When NiPd₅ (P4/mmm) is calculated with r²SCAN, the net magnetization is 0.46 Bohr magnetons per atom.
When Gd₆AcSc₇O₁₄ (R-3) is calculated with r²SCAN, the theoretical E_gap is 0.73 eV.
We ran r²SCAN on Sr3RuO6 (P21/c) (remark: the magnetic order is undecided) and found that its largest atom-resolved magnetic moment is 1.09 Bohr magnetons, its magnetization is 0.16 T, its absolute DOS spin polarization at E_F is 100 % and its energy of the lowest non-ferromagnetic order relative to the ferromagnetic state is 0.0 meV per magnetic atom.
We ran r2SCAN+U on Zn₂VO₄ (Imma) and found that its surface oxygen vacancy formation energy is 4.60 eV.
When the (112) surface of Ta₂FeNiGe₂ (Pmn2₁) is calculated with the study of adsorption in BEEF-vdW (on RPBE's structures), the standard deviation of the nitrogen adsorption energy over the BEEF-vdW ensemble is 0.23 eV.
When SnTcSb10As12Te36 (Pm) is calculated with r2SCAN+rVV10, the cell volume per atom is 31.0 Å^3/atom.
When Ru₄Ir₆Sb₁₁Te₉ (P1) is calculated with r2SCAN+rVV10, the modulus of elasticity in shear is 79 GPa and the Young's modulus (Y) is 198 GPa.
When the (0001) surface of NbSbS₂ (R-3m) (slab: large) is calculated with RPBE, the adsorption energy of COOH calculated with the RPBE functional is 0.01 eV, the adsorption energy of HCOO calculated with the RPBE functional is 1.02 eV and the RPBE adsorption energy difference (COOH minus HCOO) is -1.010 eV.
We ran r²SCAN on the (100) surface of Ba₂Sr₂Hf₃Nb₄O₁₅ (P2₁/c) and found that its γ_surf is 1.07 J m⁻².
We ran r²SCAN on Mn₃Pd₅CuPb (C2/m) and found that its density is 10.43 g/cm3, its energy relative to competing phases is 39 meV per atom, its crystal binding energy relative to isolated atoms is 4.07 eV atom⁻¹ and its Fermi-level density of states is 0.24 per eV per atom.
We ran HSE06 on Cu2SiO3 (P-42m) and found that its cell volume per atom is 26.6 Å^3/atom.
We ran HSE06, as a correction to r2SCAN+rVV10 on the (100) surface of V₃F₁₄ (P2₁/c) and found that its E_vac − E_VBM (HSE06) is 9.30 eV and its E_vac − E_CBM (HSE06, most stable face) is 6.53 eV.
When elpasolite Cs2KAlF6 (Fm-3m) is calculated with r²SCAN, the E_f is -3.46 eV atom⁻¹.
When LiNiCuZnSb₂ (R3m) is calculated with r2SCAN+rVV10, the E_f is -0.28 eV atom⁻¹.
When Ba₃Cd₂As₂S₂ (R-3m) is calculated with QSGW, the minimum direct band gap (QSGW) is 1.81 eV.
We ran r²SCAN on Fe₂Co₂NiAl₅ (P4/mmm) and found that its density is 5.90 g/cm3, its energy relative to competing phases is 31 meV per atom, its crystal binding energy relative to isolated atoms is 4.56 eV atom⁻¹ and its Fermi-level density of states is 0.28 per eV per atom.
We ran SCAN on Mg₂BePCl₃ (P-3m1) and found that its density is 2.35 g/cm3.
We ran HSE06 on Sc4Se5S (F222) and found that its theoretical E_gap is 1.39 eV.
We ran r2SCAN+rVV10 on CuIn3Se5 (P1) and found that its net magnetization is 0.00 Bohr magnetons per atom.
We ran r²SCAN on CoGe₃ (Cmce) and found that its cell volume per atom is 15.5 Å^3/atom.
We ran HSEsol on K₃La(O₂)₃ (P2₁3) and found that its theoretical E_gap is 5.27 eV.
We ran RPA, on RPBE's structures on the (0001) surface of Ti2CdN (P-3m1) (sites: 2) and found that its E_ads^RPA(CO) is -0.03 eV.
When La₂Si₂O₇ (C2/m) is calculated with r2SCAN+U, at the ground state's structure, the estimated E_C − E_5d(Ce³⁺) is 0.46 eV.
When the (001) surface of NiPt₃Si₄ (P2₁/m) (non-spin-polarized) is calculated with r²SCAN, the γ_surf is 1.38 J m⁻².
When Zn₃In₂GaAs₃Te₃ (Pmm2) is calculated with G0W0 with spin-orbit coupling, the theoretical E_gap is 1.18 eV.
We ran r2SCAN+rVV10 on LiTlBaMg(PO4)2(SO4) (P-3) and found that its E_f is -2.31 eV atom⁻¹.
We ran HSE06 on Mg₂SeF₂ (I4₁/amd) and found that its theoretical E_gap is 4.08 eV.
When WTe₂ (R3m) is calculated with r2SCAN+rVV10, the E_f is -0.08 eV atom⁻¹. Experiment gives WTe2 (Pmn21) a formation enthalpy of -38 kJ/mol (single crystal, 298.15 K, fluorine combustion calorimetry).
We ran r2SCAN+rVV10 on Li2MgB4C4 (P21/m) and found that its modulus of elasticity in shear is 90 GPa and its Young's modulus (Y) is 228 GPa.
We ran r²SCAN on Gd₂MgZrO₆ (P2₁/c) and found that its lowest optical phonon frequency at Γ is 79 1/cm.
When Mg₇MnGa₈Al₈O₃₂ (C2) is calculated with r²SCAN (remark: the magnetic order is undecided), the largest atom-resolved magnetic moment is 4.10 Bohr magnetons, the magnetization is 0.11 T and the energy of the lowest non-ferromagnetic order relative to the ferromagnetic state is 0.0 meV per magnetic atom.
When Cs₃TaO₃(O₂) (Cm) is calculated with HSE06, the theoretical E_gap is 5.25 eV.